We ran transition-state theory on rev-vdW-DF2//r2SCAN+rVV10 on the etch step (*N)SiF3 + HF(g) + NH3(g) → *NH + NH3(g) + SiF4(g) (HF breaking the last Si-N back bond, with NH3 as the proton's relay; once the site has reacted with 2 HF) on β-Si₃N₄(0001) with a mixed termination of 6.0 NH and 6.0 F per nm² (supercell cross-section 1.50 nm²) (remark: r2SCAN+rVV10 missed its lab check on barriers) and found that its log₁₀(k / 1 s⁻¹), barrier crossing from an intermediate, T = 25 °C is -2.9, its log₁₀(k / 1 s⁻¹), barrier crossing from an intermediate, T = 250 °C is 3.9 and its log₁₀(k / 1 s⁻¹), barrier crossing from an intermediate, T = 600 °C is 7.6.

We ran transition-state theory on rev-vdW-DF2//r2SCAN+rVV10 on the etch step (*O)2SiF2 + HF(g) + NH3(g) → (*O)SiF3 + *OH + NH3(g) (HF breaking the Si-O back bond, with NH3 as the proton's relay) on α-quartz SiO2(0001) with 9.7 F per nm² (1.44 nm² cell) (remark: r2SCAN+rVV10 missed its lab check on barriers; a barrierless path may exist; a higher saddle may lie on the way; the products lie above the transition state; the saddle covers only a later part of the step) and found that its log10 of the barrier-crossing rate constant in s⁻¹ from the path's initial state at 25 °C is 10.9, its log10 of the barrier-crossing rate constant in s⁻¹ from the path's initial state at 250 °C is 11.7 and its log10 of the barrier-crossing rate constant in s⁻¹ from the path's initial state at 600 °C is 12.2.

When the reaction SiH2Cl2(g) → SiH2Cl* + Cl* (dissociative adsorption) at two top atoms that face each other across a trough (bare Si and bare Si) on otherwise H-covered Si(110) (1.25 nm² cell) is calculated with transition-state theory on r2SCAN+rVV10 (remark: this method missed its lab check on barriers; a lower path may exist), the log k (base 10, s⁻¹) referenced to the adsorbed state, T = 800 °C is 9.8.

We ran transition-state theory on rev-vdW-DF2//r2SCAN+rVV10 on the reaction O-H* + ZrCp(NMe2)3 → O-Zr(C5H5)(NMe2)2* + HNMe2 (first ligand exchange) on hydroxylated m-ZrO₂(1̄11) (2.3 terminal OH, 2.3 bridging OH and 2.3 H₂O per nm²) (periodic surface cell, 1.33 nm²) (remark: r2SCAN+rVV10 missed its lab check on barriers; a lower path may exist) and found that its log k (base 10, s⁻¹) referenced to the adsorbed state, T = 100 °C is 10.6, its log k (base 10, s⁻¹) referenced to the adsorbed state, T = 200 °C is 11.2, its log k (base 10, s⁻¹) referenced to the adsorbed state, T = 300 °C is 11.6 and its log k (base 10, s⁻¹) referenced to the adsorbed state, T = 400 °C is 11.9.

When the reaction SiH3Cl(g) → SiH2Cl* + H* (dissociative adsorption) at neighbouring atoms of two dimers in one row (bare Ge and bare Ge) on clean Si(001)-2x1 (periodic surface cell, 2.36 nm²) is calculated with transition-state theory on rev-vdW-DF2//r2SCAN+rVV10 (remark: r2SCAN+rVV10 missed its lab check on barriers; a state with two lone dangling bonds may have a lower, spin-polarized form), the log k (base 10, s⁻¹) referenced to the adsorbed state, T = 800 °C is 8.7 and the log k (base 10, s⁻¹) referenced to the adsorbed state, T = 1000 °C is 9.1.

We ran transition-state theory on RPBE//r2SCAN+rVV10 on the reaction InMe3 → InMe2* + Me* (dissociative adsorption) on adsorbate-free (101̄0) surface of wurtzite-type ZnO (periodic surface cell, 1.34 nm²) (remark: r2SCAN+rVV10 missed its lab check on barriers; a lower path may exist) and found that its log k (base 10, s⁻¹) referenced to the adsorbed state, T = 100 °C is 1.0, its log k (base 10, s⁻¹) referenced to the adsorbed state, T = 200 °C is 3.3, its log k (base 10, s⁻¹) referenced to the adsorbed state, T = 300 °C is 4.9 and its log k (base 10, s⁻¹) referenced to the adsorbed state, T = 400 °C is 5.9.

When the reaction N2H4 → NHNH2* + H* (dissociative adsorption) on rutile-phase TiO₂(110) without adsorbates (periodic surface cell, 1.15 nm²) is calculated with transition-state theory on r2SCAN+rVV10 (remark: this method missed its lab check on barriers; sensitive to the slab's thickness), the log k (base 10, s⁻¹) referenced to the adsorbed state, T = 100 °C is 6.3, the log k (base 10, s⁻¹) referenced to the adsorbed state, T = 200 °C is 7.6, the log k (base 10, s⁻¹) referenced to the adsorbed state, T = 300 °C is 8.5 and the log k (base 10, s⁻¹) referenced to the adsorbed state, T = 400 °C is 9.1.

We ran transition-state theory on ωB97M-V//r2SCAN+rVV10 on the reaction S-H* + AlMe3 → S-AlMe2* + CH4 (first ligand exchange) on Ge(100)-(2×1), with one SH and one H on each dimer, and every SH on the same side of the row (1.28 nm² cell) (remark: r2SCAN+rVV10 missed its lab check on barriers) and found that its log k (base 10, s⁻¹) referenced to the adsorbed state, T = 300 °C is 6.5 and its log k (base 10, s⁻¹) referenced to the adsorbed state, T = 400 °C is 7.4.

We ran transition-state theory on r2SCAN+rVV10 on the ligand transfer F* + SiCl(CH3)3 → Cl* + SiF(CH3)3, which hands Cl to a top Al atom (originally bonded to 3 O and 3 F) on fluorinated α-Al2O3(0001), with 15.3 F per nm² (1.37 nm² cell) (remark: this method missed its lab check on barriers; a lower path may exist; a surface atom is also pulled from its site) and found that its common logarithm of the elementary-step rate constant in s⁻¹ at 150 °C, referenced to the adsorbed state is -19.6, its common logarithm of the elementary-step rate constant in s⁻¹ at 250 °C, referenced to the adsorbed state is -13.2 and its common logarithm of the elementary-step rate constant in s⁻¹ at 350 °C, referenced to the adsorbed state is -8.9.

When the reaction B(C2H5)3(g) → B(C2H5)2* + C2H5* (dissociative adsorption; B(C2H5)2 goes to the In adatom and C2H5 to the In rest atom) at an adatom and the nearest rest atom (bare In and bare In) on clean InN(0001) with a 2×2 In-adatom reconstruction (periodic surface cell, 1.30 nm²) is calculated with transition-state theory on r2SCAN+rVV10 (remark: this method missed its lab check on barriers; its electronic state is in doubt; the path was followed in a higher electronic state; the surface has already gained unpaired spins), the log k (base 10, s⁻¹) referenced to the adsorbed state, T = 400 °C is 4.9, the log k (base 10, s⁻¹) referenced to the adsorbed state, T = 550 °C is 6.4 and the log k (base 10, s⁻¹) referenced to the adsorbed state, T = 700 °C is 7.4.

When the reaction PH3(g) → PH2* + H* (dissociative adsorption; PH2 goes to the In atom and H to the As atom) at two bonded surface atoms (bare In and bare As) on clean (110)-oriented GaAs surface (periodic surface cell, 1.35 nm²) is calculated with transition-state theory on HSE06-D3(BJ)//r2SCAN+rVV10 (remark: r2SCAN+rVV10 missed its lab check on barriers; the adsorbed state is at another site), the log k (base 10, s⁻¹) referenced to the adsorbed state, T = 400 °C is 1.3, the log k (base 10, s⁻¹) referenced to the adsorbed state, T = 550 °C is 3.3 and the log k (base 10, s⁻¹) referenced to the adsorbed state, T = 700 °C is 4.8.

We ran transition-state theory on HSE06-D3(BJ)//r2SCAN+rVV10 on the reaction AsH2C(CH3)3(g) + CH3* → AsHC(CH3)3* + CH4(g) (exchange with a surface group; the molecule's H atom bonds to the surface group's C atom, and the rest of the molecule stays on the surface) at a surface Ga atom on otherwise adsorbate-free GaP(110) (H on an adjacent P atom, 1.25 nm² surface cell) (remark: not checked against measurements) and found that its decadic logarithm of the unimolecular rate constant (s⁻¹) for reaction of the adsorbed complex at 400 °C is -0.3, its decadic logarithm of the unimolecular rate constant (s⁻¹) for reaction of the adsorbed complex at 550 °C is 2.0 and its decadic logarithm of the unimolecular rate constant (s⁻¹) for reaction of the adsorbed complex at 700 °C is 3.6.

When the reaction HfCl4 → HfCl3* + Cl* (dissociative adsorption) on HfO₂ (amorphous, bare surface) (slab area 1.19 nm² per cell) is calculated with transition-state theory on HSE06-D3(BJ)//r2SCAN+rVV10 (remark: r2SCAN+rVV10 missed its lab check on barriers; a higher saddle may lie on the way; a lower path may exist; one patch of a glass that a learned potential made), the decadic logarithm of the unimolecular rate constant (s⁻¹) for reaction of the adsorbed complex at 100 °C is -3.5, the decadic logarithm of the unimolecular rate constant (s⁻¹) for reaction of the adsorbed complex at 200 °C is -0.2, the decadic logarithm of the unimolecular rate constant (s⁻¹) for reaction of the adsorbed complex at 300 °C is 2.0 and the decadic logarithm of the unimolecular rate constant (s⁻¹) for reaction of the adsorbed complex at 400 °C is 3.6.

When the reaction AlCl3(g) → AlCl2* + Cl* (dissociative adsorption; AlCl2 goes to the Al adatom and Cl to the Al rest atom) at an adatom and the nearest rest atom (bare Al and bare Al) on clean AlN(0001) with a 2×2 Al-adatom reconstruction (periodic surface cell, 1.00 nm²) is calculated with transition-state theory on HSE06-D3(BJ)//r2SCAN+rVV10 (remark: r2SCAN+rVV10 missed its lab check on barriers; a barrierless path may exist; a lower path may exist; one fragment hasn't reached its own site; the saddle may be that of another motion), the log k (base 10, s⁻¹) referenced to the adsorbed state, T = 1100 °C is 10.3, the log k (base 10, s⁻¹) referenced to the adsorbed state, T = 1350 °C is 10.8 and the log k (base 10, s⁻¹) referenced to the adsorbed state, T = 1600 °C is 11.1.